1. hexagonal scandium indium carbide (ScIn3C3) (P63/mmc), at the lattice parameters of ScGa3C3: DFT (PBEsol) (remark: doubtful) mean electron mass 0.71 m_e
2. C7H5Br2NO2 (P-1), at 3 GPa: r2SCAN+D3(BJ)-ATM (remark: doubtful) mean electron mass 4.93 m_e
3. SiO2 (P6222): DFT (PBEsol) mean electron mass 0.52 m_e; vs observed: SiO2 (amorphous): electron mass = 0.5 m_e (film, tunnelling effective mass, thermally grown thin oxide, Fowler-Nordheim tunnelling)
4. rhombohedral Li4CaBi2 intermetallic (R-3m): DFT (PBEsol) mean electron mass 0.32 m_e
5. tetragonal Mg2 Pb2 S1 Se3 (P4mm): r2SCAN meta-GGA (remark: doubtful) mean electron mass 0.46 m_e
6. nitronium nitrate (N2O5), under 0.5 GPa: r2SCAN+D3(BJ) mean electron mass 8.02 m_e
7. monoclinic Al8 As3 P1 Sb4 (C2), uniaxial strain ∥ [010]: -0.75%: optB88-vdW (remark: doubtful) mean electron mass 0.34 m_e
8. trigonal As2 Br2 Mo1 W1 (P3m1), under biaxial strain of +2% in the (0001) plane: TASK mean electron mass 0.69 m_e
9. CsRbMgH4 (Cmcm): r2SCAN meta-GGA mean electron mass 0.53 m_e
10. rhombohedral strontium tin hafnium oxide (SrSnHf2O6) (R3): v2-sregTM (remark: doubtful) mean electron mass 1.11 m_e
11. orthorhombic Cd1 Cu2 Si1 Te4 (Aem2): PBEsol+D3(BJ) (remark: doubtful: the gap is so narrow that the bands may be inverted) mean electron mass 0.34 m_e
12. tetragonal francium nickel hydride (Fr2NiH4) (I4/mmm): r2SCAN meta-GGA mean electron mass 0.51 m_e
13. cubic BaTiO3: DFT (PBEsol) mean electron mass 0.56 m_e; vs observed: BaTiO3 (P4mm): electron mass = 6.5 m_e
14. monoclinic Ge1 O5 Sc2 (C2/c), uniaxial strain ∥ [010]: -1%: r2SCAN meta-GGA mean electron mass 1.04 m_e
15. rhombohedral N8 Si1 Sn5 (R-3m), at the lattice parameters of Sn5GeN8: r2SCAN meta-GGA mean electron mass 0.12 m_e
16. monoclinic strontium zirconium oxide (Sr2Zr3O8) (C2/m): r2SCAN meta-GGA mean electron mass 1.29 m_e
17. rhombohedral lithium calcium silver chloride (LiCa2AgCl6) (R3), under 1.5 GPa: LAK mean electron mass 0.51 m_e
18. monoclinic C5 Fe1 O5 (C2/c), under biaxial strain of +1% in the (001) plane: HISS mean electron mass 3.35 m_e
19. monoclinic H4 O2 S1 Se1 Si2 (Pc), under 2 GPa: HSE06+D3 (remark: doubtful: the k-points may have missed a band edge, or a crossing of bands) mean electron mass 0.99 m_e
20. orthorhombic Br1 Cs2 F3 Pd1 (Amm2): r2SCAN meta-GGA (remark: doubtful) mean electron mass 2.15 m_e
21. tetragonal Ag1 F4 Sb1 (P4/mmm): r2SCAN meta-GGA mean electron mass 0.50 m_e
22. monoclinic C6 F1 I2 N3 O6 (C2): DFT-LDA (remark: doubtful) mean electron mass 3.29 m_e
23. orthorhombic Ba2CdBi2 intermetallic (Cmc21): r2SCAN meta-GGA mean electron mass 0.07 m_e
24. CSe2 (Cmce): rVV10 mean electron mass 1.02 m_e